DFT results

formula & symmetry & functional & remark & B/G ratio & speed of sound (longitudinal) [km/s] & transverse wave speed cT [km/s] & mean sound speed [km/s] & Debye temperature (ΘD) [K] & κ_min [W/(m K)] \\
\hline
MgCa₂Sr & P4mm, No. 99 & r²SCAN & metallic, and in good metals electrons carry most of the heat & 1.84 & 4.07 & 2.29 & 2.55 & 221 & 0.41 \\
MnGa2Se3S & P1 & r²SCAN & - & 1.83 & 3.93 & 2.21 & 2.46 & 252 & 0.55 \\
SrIrZn3 & P4/nmm & r²SCAN & metallic, and in good metals electrons carry most of the heat & 2.72 & 3.64 & 1.81 & 2.03 & 220 & 0.53 \\
Ca3Mg2Ga4 & C2/m & r²SCAN & metallic, and in good metals electrons carry most of the heat & 1.44 & 4.87 & 2.92 & 3.24 & 334 & 0.72 \\
Sc3Mg4Ag & P4/mmm & r²SCAN & metallic, and in good metals electrons carry most of the heat & 1.85 & 5.38 & 3.02 & 3.36 & 357 & 0.81 \\
RhAcTeO₆ & P312, No. 149 & r²SCAN & - & 2.85 & 5.43 & 2.65 & 2.98 & 365 & 1.0 \\
NdAl2Ge2 & P-3m1 & r²SCAN & metallic, and in good metals electrons carry most of the heat & 1.90 & 4.97 & 2.77 & 3.08 & 329 & 0.75 \\
ordered W₀.₂₅Mo₀.₇₅Se₀.₅S₁.₅ & P6̄m2, No. 187 & r2SCAN+rVV10 & - & 1.44 & 4.23 & 2.54 & 2.81 & 315 & 0.74 \\
RhTi₃C & Cmcm, No. 63 & r²SCAN & metallic, and in good metals electrons carry most of the heat & 3.00 & 6.56 & 3.15 & 3.54 & 440 & 1.2 \\
Pd12In3Al & P4/mmm & r²SCAN & metallic, and in good metals electrons carry most of the heat & 4.03 & 4.48 & 1.93 & 2.18 & 260 & 0.74 \\
Ga₉Ni₂Ca & P6/mmm, No. 191 & r²SCAN & metallic, and in good metals electrons carry most of the heat & 3.83 & 4.08 & 1.80 & 2.03 & 234 & 0.64 \\
Y6As3P2Te & C2/m & r²SCAN & metallic, and in good metals electrons carry most of the heat & 1.44 & 5.47 & 3.28 & 3.63 & 371 & 0.79 \\
VMgSrF₆ & P3̄1c, No. 163 & r2SCAN+U & - & 2.61 & 5.53 & 2.79 & 3.12 & 384 & 1.1 \\
Ga₅Zn₃₆Ni₈ & P4̄3m, No. 215 & r²SCAN & metallic, and in good metals electrons carry most of the heat & 1.74 & 5.05 & 2.88 & 3.20 & 400 & 1.1 \\
NiZn2 & Cmcm & r²SCAN & metallic, and in good metals electrons carry most of the heat & 2.66 & 5.02 & 2.51 & 2.82 & 364 & 1.1 \\
LaZrSe3 & Cmcm & r2SCAN+rVV10 & metallic, and in good metals electrons carry most of the heat & 2.10 & 4.60 & 2.48 & 2.77 & 282 & 0.62 \\
Zr₂HfAs₂ & P4/mbm, No. 127 & r²SCAN & metallic, and in good metals electrons carry most of the heat & 1.92 & 5.12 & 2.84 & 3.16 & 352 & 0.84 \\
Zn₂Mg₅Sr & Immm, No. 71 & r²SCAN & metallic, and in good metals electrons carry most of the heat & 1.76 & 4.76 & 2.71 & 3.01 & 312 & 0.68 \\
RuV₃Ta₂ & R3̄m, No. 166 & r²SCAN & metallic, and in good metals electrons carry most of the heat & 2.49 & 5.65 & 2.89 & 3.23 & 390 & 1.0 \\
AgPd₃B & Pm3̄m, No. 221 & r²SCAN & metallic, and in good metals electrons carry most of the heat & 2.84 & 4.85 & 2.38 & 2.67 & 327 & 0.90 \\
Au₂BaP₄ & Fddd, No. 70 & r²SCAN & - & 2.91 & 3.17 & 1.54 & 1.73 & 180 & 0.43 \\
SrFe2AsN & Cmcm & r²SCAN & metallic, and in good metals electrons carry most of the heat & 1.42 & 5.53 & 3.33 & 3.68 & 439 & 1.1 \\
SrCa5Mn4Ga2O16 & Pm & r2SCAN+U & metallic, and in good metals electrons carry most of the heat & 2.39 & 7.20 & 3.73 & 4.17 & 548 & 1.6 \\
TaSc₃O₇ & Cmcm, No. 63 & r²SCAN & - & 1.88 & 7.53 & 4.20 & 4.68 & 618 & 1.7 \\
Ga₄PtY & Cmcm, No. 63 & r²SCAN & metallic, and in good metals electrons carry most of the heat & 2.26 & 4.33 & 2.29 & 2.56 & 290 & 0.72 \\
KCuPO₄·H₂O & P2₁/c, No. 14 & r²SCAN & - & 1.91 & 4.14 & 2.30 & 2.56 & 334 & 0.93 \\
Cr₂YSi₂C & P4/mmm, No. 123 & r²SCAN & metallic, and in good metals electrons carry most of the heat & 1.45 & 7.54 & 4.52 & 5.00 & 619 & 1.6 \\
Bi2TeSe2 & Immm & r2SCAN+rVV10 & - & 1.72 & 2.70 & 1.54 & 1.71 & 158 & 0.31 \\
W₂CoLi₂O₈ & P1̄, No. 2 & r2SCAN+U & - & 1.94 & 5.41 & 2.99 & 3.33 & 454 & 1.3 \\
Co₃Fe₂Si & Cmmm, No. 65 & r²SCAN & metallic, and in good metals electrons carry most of the heat & 1.77 & 6.83 & 3.88 & 4.31 & 574 & 1.6 \\
Al₂Rh₂NiFeTi₂ & P4̄m2, No. 115 & r²SCAN & metallic, and in good metals electrons carry most of the heat & 3.03 & 6.01 & 2.88 & 3.24 & 407 & 1.2 \\
Sn₄Ag₃MgBa₂ & P4̄m2, No. 115 & r²SCAN & metallic, and in good metals electrons carry most of the heat & 2.26 & 3.49 & 1.84 & 2.06 & 204 & 0.44 \\